r2SCAN gives AgZn4Ga5 (C2/m) a states at the Fermi level of 0.30 per eV per atom.